Computed values

bare W(110) versus amorphous Si3N4 with 4.3 NH2 and 4.3 NH per nm², initial uptake of HfCl4 after the inhibitor CF3COOH (100 Pa; a layer with a one-molecule gap in each cell wherever it stays), precursor at 10 Pa; transition-state theory on rev-vdW-DF2//r2SCAN+rVV10 (no better than guessing on published processes) (remark: this method missed its lab check on sticking probabilities; first steps on ideal surfaces, not a film's selectivity; one patch of a glass that a learned potential made; the limits are for a further step that takes 1 s or no time; the slab has a lower form; this approach missed its lab check on selectivity; uptake on Si3N4 may be too high; uptake on W(110) is rough); lower limit of the common logarithm of the W(110)-to-Si$_3$N$_4$ uptake-rate ratio at 250 °C 4.4; lower limit of the common logarithm of the W(110)-to-Si$_3$N$_4$ uptake-rate ratio at 350 °C 1.7; upper bound of log_10(r_W(110)/r_Si$_3$N$_4$), r = uptake rate, at 250 °C 6.1; upper bound of log_10(r_W(110)/r_Si$_3$N$_4$), r = uptake rate, at 350 °C 5.9